DFT results

dried a-SiO2 slab with a free OH coverage of 1.4 nm⁻² and strained Si exposed at the surface, Cl atom (bonded to Si of the surface) of reacted HfCl4 (split into Cl3Hf (on O) and Cl (on Si)), surface concentration Γ = 0.69 nm⁻²
functional: PBEsol ΔSCF on r2SCAN+rVV10 geometries
remark: not checked against measurements; one small patch, and a learned potential made the glass; the surface is metastable, as it has a lower form; other products may be lower
ΔBE(Cl 2p3/2) vs. Cl bonded to Hf in HfCl4(g): -0.17 eV

amorphous HfO2 (6.7 OH per nm²) with Ru(EtCp)2 chemisorbed at a surface O-H site as O-Ru(EtCp)* after loss of one ethylcyclopentadiene molecule, reaction Ru(EtCp)* + H2 → RuH(EtCp)* + H* (with that H on an atom that held the fragment), 1.19 nm² supercell
functional: r2SCAN+rVV10
remark: one patch of a glass that a learned potential made; the reference surface relaxed to a lower form
QTAIM charge of the reacting O atom at the transition state: -1.29 e
QTAIM charge of the reacting Ru atom at the transition state: 0.75 e

amorphous phase of In-Ga-Zn-O with 1:3:2 cation stoichiometry, Ga atom (bonded to 4 O; to 5 O without the defect; 2.42 Å from the defect) at an O vacancy holding one H (charge -1; as H on metal; the missing O was bonded to 1 In and 3 Ga; nearest metals Ga at 1.8 Å, Ga at 2.2 Å, In at 2.2 Å, Ga at 2.4 Å and Ga at 3.0 Å)
functional: r²SCAN
remark: such values missed their lab check; a learned potential made the glass; metals trap two of the electrons, and in HSE06 such forms are almost never as stable as charge +1; includes a lasting rearrangement of the glass; the sign means little, as η is near 1
gallium-71 quadrupolar coupling C_Q: 14.0 MHz
EFG asymmetry parameter η: 0.91

rearranged form of fluorinated β-Ga2O3(010), with terminal F and bridging F, after replacing 0.7 O per nm² by 2 F each, reaction O(surface) + 2 HF(g) → 2 F(surface) + H2O(g), 1.37 nm² surface cell
functional: RPBE//r2SCAN+rVV10
remark: not checked against measurements
mean energy of reaction for building up this coverage from zero: -0.15 eV

tetragonal (P4mm) BaTiO3(001) sandwiched between IrO2-terminated SrIrO3(001) electrodes under short-circuit conditions, BaO-terminated film of 17 cation planes, cubic perovskite SrIrO3 electrodes coherently strained to the film, sharp interfaces, monodomain
functional: PBEsol with a finer k-mesh on r2SCAN+rVV10 geometries
remark: the same calculation in HSE06 missed its lab check; a band edge is near the Fermi level in r2SCAN+rVV10, so carriers may spill into the film
φ_Bn at the interface where P points from the electrode into the film: 0.68 eV
n-type Schottky barrier with polarisation pointing towards the interface: -0.03 eV
hole injection barrier at the electrode from which the polarization points away: 1.12 eV
hole injection barrier at the electrode to which the polarization points: 1.83 eV

H/Si(001)-(2×1), H-covered everywhere but the reaction site, reaction SiHCl3(g) → SiHCl2* + Cl* (dissociative adsorption; SiHCl2 goes to the P atom and Cl to the Si atom) at the two atoms of one dimer (bare Si and bare P), 2.36 nm² surface cell
functional: r2SCAN+rVV10
zero-point energy correction to the adsorption energy before reaction: 0.01 eV
ZPE(product) − ZPE(separated reactants): 0.02 eV

the reaction CH2CO* → CH2* + CO* on Ir(211)
functional: rev-vdW-DF2
remark: not checked against measurements
reaction energy relative to isolated adsorbed species, without coadsorbate interactions: -1.27 eV

polar orthorhombic (Pca21) ZrO2 with Er on 18.8% of the cation sites and compensating vacancies on 4.69% of the O sites, fully relaxed, single Zr26Er6O61 SQS
functional: r²SCAN
remark: the polar phase is strongly distorted; a more distorted form of the stress-free polar phase is lower; linear only in small fields
average low-frequency dielectric constant at constant strain: 29.0
static k value along the long a-axis at fixed strain: 22.8
κ along b (static, fixed strain): 27.2
static dielectric constant parallel to the polarization axis c at constant strain: 37.1